Crystal, System, Theory, Remark, Result
alpha-quartz germanium dioxide, "N–Y complex (NO–YGe), charge +1, spin 1/2, about C1 symmetry, nucleus: Ge with 3 O at 1.73 to 1.79 Å and 1 N at 1.89 Å, part of the defect, 1.89 Å from the atom with the most spin", hybrid DFT (HSE06), "a lower, rearranged state exists; the isotropic part lacks core polarization", isotropic ⁷³Ge hyperfine coupling a 19.0 MHz; axial ⁷³Ge hyperfine coupling b (A∥ = a + 2b) 0.56 MHz
bare Rh(111), "Co atom (bonded to H, 4 C and Co, and to Rh of the surface) of intact adsorbed dicobalt hexacarbonyl tert-butylacetylene, coverage 1.01 per nm²", RPBE ΔSCF on r²SCAN+rVV10 geometries, "not checked against measurements; partly dissociated, with a bond stretched by over 18%; at best metastable, as a reacted form is lower; less sure for a transition metal in a compound", "core-level Co 2p3/2 binding-energy shift (relative to Co bonded to 5 C and Co in gaseous CCTBA, after adding the adsorbate-free surface's work function) -2.92 eV"